Computed values

PBE+D3(BJ) predicts that Pt$_{3}$NbS$_{4}$Se$_{4}$ (#156) has a DOS near E$_{F}$ (about ±0.4 eV) of 0.595 states/eV per atom. r²SCAN+D3(BJ) gives NbMoS3Se (P3m1) (at 1.5 GPa) a DOS near E$_{F}$ (about ±0.4 eV) of 0.346 states/eV per atom. DFT-r2SCAN gives TaWMo$_{2}$Se$_{8}$ (#25) (+2.25% biaxial strain in the (010) plane) a DOS near E$_{F}$ (about ±0.4 eV) of 0.224 states/eV per atom. DFT-r2SCAN gives MnFe$_{2}$Pd$_{4}$Ni$_{5}$ (#25) (-1% biaxial strain in the (001) plane) a DOS near E$_{F}$ (about ±0.4 eV) of 0.549 states/eV per atom, a spin polarization P close to the Fermi level of -49.32 % and a max. atomic spin moment m$_{s}$ of 3.746 μ_B. DFT-PBE gives TiV$_{4}$Si$_{3}$ (#140) (+1.2% biaxial strain in the (001) plane) (remark: doubtful: the average over energy may be far from the value at the Fermi level itself, and can even change the other way) a DOS near E$_{F}$ (about ±0.4 eV) of 0.849 states/eV per atom. DFT-PBE gives PdNi$_{9}$Al$_{2}$ (#123) (-2% biaxial strain in the (001) plane) a DOS near E$_{F}$ (about ±0.4 eV) of 1.121 states/eV per atom, a spin polarization P close to the Fermi level of -31.47 %, a max. atomic spin moment m$_{s}$ of 0.431 μ_B, an E$_{strain}$ of 6.672 meV per atom and an average in-plane normal stress (+ tensile, − compressive) of -4.686 GPa. PBE+D3(BJ) predicts that Sb$_{3}$AlB$_{2}$P$_{6}$ (#157) has a DOS near E$_{F}$ (about ±0.4 eV) of 0.213 states/eV per atom. DFT-r2SCAN gives Ta$_{3}$C$_{2}$Si (#194) a DOS near E$_{F}$ (about ±0.4 eV) of 0.434 states/eV per atom. DFT-PBE gives Zr$_{3}$Ti$_{3}$CrN$_{7}$ (#8) a DOS near E$_{F}$ (about ±0.4 eV) of 0.406 states/eV per atom, a spin polarization P close to the Fermi level of -1.56 % and a max. atomic spin moment m$_{s}$ of 2.510 μ_B. DFT (LDA) predicts that NbW$_{3}$S$_{8}$ (#25) (+2.4% uniaxial strain along [001]) has a DOS near E$_{F}$ (about ±0.4 eV) of 0.227 states/eV per atom. DFT-r2SCAN gives AuPd$_{2}$NiSi$_{4}$ (#6) a DOS near E$_{F}$ (about ±0.4 eV) of 0.324 states/eV per atom. PBE+D3(BJ) predicts that Sn3ReS8 (P-6m2) (on the lattice of Mo3ReS8) has a DOS near E$_{F}$ (about ±0.4 eV) of 0.589 states/eV per atom and a spin polarization P close to the Fermi level of 6.98 %. DFT-r2SCAN predicts that Ga2NAs (Cm) (-1% biaxial strain in the (001) plane) has a DOS near E$_{F}$ (about ±0.4 eV) of 0.057 states/eV per atom, an E$_{strain}$ of 2.052 meV per atom and an average in-plane normal stress (+ tensile, − compressive) of -1.947 GPa. rSCAN gives MnFePtCo (Pmmm) a DOS near E$_{F}$ (about ±0.4 eV) of 0.701 states/eV per atom and a max. atomic spin moment m$_{s}$ of 3.601 μ_B. DFT-r2SCAN predicts that L10 AuAg (P4/mmm) has a DOS near E$_{F}$ (about ±0.4 eV) of 0.289 states/eV per atom. DFT-PBEsol gives sodium iridate (Na$_{2}$IrO$_{3}$) (#12) a DOS near E$_{F}$ (about ±0.4 eV) of 0.474 states/eV per atom, a spin polarization P close to the Fermi level of -40.03 % and a max. atomic spin moment m$_{s}$ of 0.453 μ_B. Experimentally, Na2IrO3 (C2/m) has an ordered moment of 0.22 μB (for Ir, zigzag order, neutron diffraction).